Calculations on PbHF3 [P2_1/m] with r²SCAN shifted to the HSE06 gap+SOC yield a refractive index at long wavelengths of 1.76, an electronic permittivity of 3.09, a refractive index at 589 nm of 1.79, a birefringence at long wavelengths of 0.060, a birefringence at 589 nm of 0.063 and a Abbe number of 37.

Calculations on KCe(NH2)4 [C2/c] with r²SCAN shifted to the HSE06 gap yield a refractive index at long wavelengths of 1.61, an electronic permittivity of 2.60, a refractive index at 589 nm of 1.63, a birefringence at long wavelengths of 0.026, a birefringence at 589 nm of 0.032 and an onset of direct absorption at 1 per μm of 3.32 eV.

With r²SCAN+U+rVV10 shifted to the HSE06 gap, we obtain for LiAgMn2Br6 [R3] a refractive index at long wavelengths of 1.99, an electronic permittivity of 3.95, a refractive index at 589 nm of 2.04, a birefringence at long wavelengths of 0.007, a birefringence at 589 nm of 0.006 and a Abbe number of 26.

With r²SCAN+rVV10 shifted to the HSE06 gap, we obtain for RbNbS6 [Cc] a refractive index at long wavelengths of 2.43, an electronic permittivity of 5.90, a refractive index at 589 nm of 2.62, a birefringence at long wavelengths of 0.196, a birefringence at 589 nm of 0.237 and an onset of direct absorption at 1 per μm of 2.72 eV.